Computed values

compound	case	theory	remark	result
MgO(111) after fluorination, with 13.1 bridging F/nm², plus 8.7 HF/nm² adsorbed	0.92 nm² cell	r2SCAN+rVV10	a rebuilt layer, which a real surface needn't reach	mean Bader charge before the modification, lifted surface O bonded to 1 H of the added atoms -1.73 e; mean Bader charge of lifted surface O bonded to 1 H from the added atoms, after modification -1.42 e; mean intact O–Mg back-bond length prior to modification for a raised surface O atom that binds 1 added H 2.101 angstrom; final mean length of the O–Mg back bonds that survive modification, for surface O lifted and bonded to 1 added H 1.961 angstrom
4H-SiC(000-1) (top C atoms each bonded to one H) after replacing 1.0 H/nm² with I	0.98 nm² cell	r2SCAN+rVV10	on the hexagonally stacked one of this polytype's two terraces	mean net atomic charge (Bader) before modification, surface C that gains 1 added I neighbours -2.19 e; average Bader charge on surface C atoms with 1 added I, after surface modification -2.20 e; d$_{bb}$(C–Si), mean over intact back bonds, before modification, surface C bonded to 1 added I 1.873 angstrom; mean bond distance from surface C carrying 1 added I to its back-bonded Si neighbours, intact bonds, after modification 1.887 angstrom
silver (111) surface, bare before adsorption, with 13.9 × 10¹⁴ N atoms/cm² adsorbed	0.86 nm² cell	r2SCAN+rVV10	a rebuilt layer, which a real surface needn't reach; the slab may be too thin	mean net atomic charge (Bader) before modification, surface Ag that gains 2 added N neighbours 0.00 e; average Bader charge on surface Ag atoms with 2 added N, after surface modification 0.36 e; pre-modification average Ag–Ag back-bond distance (bonds that remain unbroken) at surface Ag sites that bind 2 added N 2.880 angstrom; final mean length of surviving Ag–Ag back bonds at surface Ag coordinated by 2 added N 3.003 angstrom
diamond(111), with one H on each top C atom, after adsorbing 4.6 H per nm²	0.88 nm² cell	r2SCAN+rVV10	a rebuilt layer, which a real surface needn't reach	mean net atomic charge (Bader) before modification, surface C that gains 1 added H neighbours 0.01 e; average Bader charge on surface C atoms with 1 added H, after surface modification 0.03 e; pre-modification average C–C back-bond distance (bonds that remain unbroken) at surface C sites that bind 1 added H 1.535 angstrom; final mean length of surviving C–C back bonds at surface C coordinated by 1 added H 1.517 angstrom
initially bare In0.5Ga0.5As(110), after adsorbing 16.5 Cl per nm²	1.46 nm² cell	r2SCAN+rVV10	a rebuilt layer, which a real surface needn't reach; the alloy is an ordered stand-in	mean Bader charge before the modification, lifted surface Ga bonded to 4 Cl of the added atoms 0.67 e; mean Bader charge of lifted surface Ga bonded to 4 Cl from the added atoms, after modification 1.65 e
initially bare W(110), after adsorbing 4.7 N per nm²	0.85 nm² cell	r2SCAN+rVV10	-	mean net atomic charge (Bader) before modification, surface W that gains 1 added N neighbours -0.07 e; average Bader charge on surface W atoms with 1 added N, after surface modification 0.39 e; pre-modification average W–W back-bond distance (bonds that remain unbroken) at surface W sites that bind 1 added N 2.717 angstrom; final mean length of surviving W–W back bonds at surface W coordinated by 1 added N 2.732 angstrom
originally bare NbN(100) in which 7.7 N per nm² were replaced by 3 F apiece	0.78 nm² cell	r2SCAN+rVV10	a rebuilt layer, which a real surface needn't reach; r2SCAN+rVV10's magnetism here may be an artefact; the slab may be too thin	mean Bader charge before the modification, lifted surface Nb bonded to 2 F of the added atoms 1.60 e; mean Bader charge of lifted surface Nb bonded to 2 F from the added atoms, after modification 1.54 e; mean intact Nb–N back-bond length prior to modification for a raised surface Nb atom that binds 2 added F 2.248 angstrom; final mean length of the Nb–N back bonds that survive modification, for surface Nb lifted and bonded to 2 added F 2.175 angstrom
anatase TiO$_2$(001) fluorinated with 4.7 terminal F nm⁻², plus 0.8 HF nm⁻² adsorbed	1.28 nm² cell	r2SCAN+rVV10	a rebuilt layer, which a real surface needn't reach	mean net atomic charge (Bader) before modification, surface Ti that gains 1 added F neighbours 2.34 e; average Bader charge on surface Ti atoms with 1 added F, after surface modification 2.41 e; d$_{bb}$(Ti–O), mean over intact back bonds, before modification, surface Ti bonded to 1 added F 1.915 angstrom; mean bond distance from surface Ti carrying 1 added F to its back-bonded O neighbours, intact bonds, after modification 1.947 angstrom